Sn-terminated orthorhombic perovskite-type CaSnO3(010) covered by Au(111) by r2SCAN+rVV10 with HSE06 band edges → n-type Schottky barrier height 1.93 eV
InAlSb (In content 25%)/GaSb, pseudomorphic on GaSb(001) by HSE06 + spin-orbit coupling → band offset CBM(GaSb) − CBM(In0.25Al0.75Sb) -0.432 eV, band offset VBM(In0.25Al0.75Sb) − VBM(GaSb) -0.241 eV, calculated band gap E_g of In0.25Al0.75Sb 1.262 eV, calculated band gap E_g of GaSb 0.589 eV
Cr(110) on Ca-ended CaSnO3(010) (orthorhombic perovskite structure) by r2SCAN+rVV10 (remark: this method failed a lab check: a work of adhesion's change between two substrates) → work of separation W_sep 1.32 J/m2, adhesion work (no more than twice the surface energy of the metal) 1.32 J/m2, Young contact angle θ_Y 125 degrees
tetragonal AlInAs2(100) [zincblende (110)] grown on tetragonal AlInP2(100) [zincblende (110)] by r2SCAN+rVV10 → ideal work of separation 2.08 J/m2, distance between the closest film and substrate atoms 2.37 Å, interface dipole energy -0.05 eV